First-principles data

Q: What does DFT (PBEsol) give for In5GaN6 [C222, orthorhombic] (remark: without LO-TO splitting)?
A: The highest zone-center phonon frequency is 602 cm-1.